First-principles data

Ta2W2CN in P2/m / SCAN (remark: doubtful: it includes the strain energy of another functional's geometry) / E_f: -0.35 eV atom⁻¹
PdNiTe2Se2 in P2/m, (1,1) superlattice / GGA-PBEsol / E_f: -0.29 eV atom⁻¹